formula	system	functional	remark	share of the named motion in the band [%]
α-cristobalite SiO2(101) slab bearing 4.9 single silanols (≡Si-OH) per square nanometer of surface	band of the bend of OH bonded to Si (mixed with the motion of the slab's own bonds; Si-O stretch of OH bonded to Si; the lower in wavenumber of 2 such; 2 modes per cell) at the reacting site after the step O-H* + HfCl4 → O-HfCl3* + HCl, cell covering 1.6 square nanometres	r2SCAN+rVV10	the product may have lower forms; less sure, as it couples to atoms that were held	66
β-Si3N4(0001) with NH2 and NH coverages of 6.0 and 6.0 nm⁻²	band of the rock of NH2 bonded to Hf and Si (mixed with the twist of NH2 bonded to Hf and Si; one mode per cell) at the reacting site before the step N-H* + N-HfCl3* → (N)2HfCl2* + HCl (earlier: HfCl4 binds at N-H and loses Cl as HCl), cell covering 1.5 square nanometres	r2SCAN+rVV10	-	41
hydroxylated monoclinic HfO2(-111), with 2.3 terminal OH and 2.3 bridging OH per nm²	band of the bend of OH bonded to Hf (one mode per cell) at the reacting site after the step O-H* + RuCp2 → O-Ru(C5H5)* + CpH, 1.3 nm² cell	r2SCAN+rVV10	the product may have lower forms	78
clean Si(001)-2×1	band of the wag of SiH2 bonded to C and Si (mixed with the rock of CH3 bonded to Si; Si-C stretch of CH3 bonded to Si; one mode per cell) at the reacting site after the step SiH3CH3(g) → SiH2CH3* + H* (at the two atoms of one dimer (bare Si and bare Si)), 2.4 nm² cell	r2SCAN+rVV10	the product may have lower forms	41
uncovered (111) face of copper	band of the bend of CH bonded to two C and Ru (mixed with the C-C stretch of CH bonded to two C and Ru; the highest in wavenumber of 6 such; 2 modes per cell) at the reacting site after the step RuCp2 → Ru(C5H5)* + C5H5*, cell covering 0.9 square nanometres	r2SCAN+rVV10	the product may have lower forms	54
Si0.5Ge0.5(100)-(2×1) with the single dangling bond of every dimer atom passivated by H	band of the Si-Si stretch of Si bonded to three C and Si (mixed with the motion of the slab's own bonds; one mode per cell) at the reacting site after the step Si-H* + SiMe3(NMe2) → Si-SiMe3* + HNMe2, cell covering 1.2 square nanometres	r2SCAN+rVV10	one random arrangement of the alloy; the product may have lower forms	66
uncovered (110) face of molybdenum	band of the skeletal bend at CH bonded to two C and two Mo (mixed with the bend of CH bonded to two C and two Mo; the higher in wavenumber of 2 such; one mode per cell) at the reacting site before the step C5H5* + H* → CpH (earlier: CpH dissociates at a bond to H), cell covering 1.1 square nanometres	r2SCAN+rVV10	-	43
a-InGaZnO4 (6.9 OH/nm²)	band of the skeletal bend at OH bonded to Ga and In (mixed with the skeletal bend at C bonded to three C and N; In-O stretch of OH bonded to Ga and In; one mode per cell) at the reacting site before the step O-SiH2(NHtBu)* + H2O → O-SiH2(OH)* + tBuNH2 (earlier: SiH2(NHtBu)2 binds at O-H and loses NHtBu as tBuNH2), cell covering 1.2 square nanometres	r2SCAN+rVV10	one small patch, and a learned potential made the glass; less sure, as it couples to atoms that were held	23
bare Ru(0001)	band of the antisymmetric deformation of CH3 bonded to Si (mixed with the umbrella of CH3 bonded to N; the higher in wavenumber of 2 such; 3 modes per cell) at the reacting site after the step SiMe3* → SiMe2* + Me* (earlier: SiMe3(NMe2) dissociates at its bond to NMe2), 1.0 nm² cell	r2SCAN+rVV10	the product may have lower forms	76
AlN(0001) with Al on-top site coverages θ(NH2) = 0.75 and θ(NH3) = 0.25	band of the wag of NH2 bonded to Al (mixed with the torsion of NH2 bonded to Al; the 3rd highest in wavenumber of 4 such; 3 modes per cell), cell covering 1.0 square nanometres	r2SCAN+rVV10	the slab has an unscreened polarization field	41
uncovered (111) face of aluminum	band of the Al-Mo stretch of Mo bonded to three Al, two Cl and two O (mixed with the motion of the slab's own bonds; one mode per cell) at the reacting site after the step MoO2Cl2 → MoO2Cl* + Cl*, cell covering 1.1 square nanometres	r2SCAN+rVV10	the product may have lower forms; less sure, as it couples to atoms that were held	55
4H-SiC(0001), with one OH on each top Si atom	band of the torsion of OH bonded to Si (mixed with the motion of the slab's own bonds; 2 modes per cell) at the reacting site before the step O-H* + MoO2Cl2 → O-MoO2Cl* + HCl, 1.0 nm² cell	r2SCAN+rVV10	an idealized termination; less sure, as it couples to atoms that were held	75
surface-hydroxylated α-Al2O3(0001) with bridge-bonded OH at an areal density of 15.3 nm⁻²	band of the antisymmetric N-C stretch of CH3 bonded to N (mixed with the bend of OH bonded to two Al; rock of CH3 bonded to N; one mode per cell) at the reacting site after the step O-H* + SiMe2(NMe2)2 → O-SiMe2(NMe2)* + HNMe2, cell covering 1.4 square nanometres	r2SCAN+rVV10	the product may have lower forms	43
hydroxylated (0001) face of La2O3 in the hexagonal phase with an areal density of 10.0 OH per nm²	band of the skeletal bend at La bonded to eight O (mixed with the Hf-O stretch of OH bonded to Hf and two La; bend of OH bonded to three La; one mode per cell) at the reacting site after the step O-H* + HfCl4 → O-HfCl3* + HCl, cell covering 1.2 square nanometres	r2SCAN+rVV10	one of several forms of this termination; the product may have lower forms	30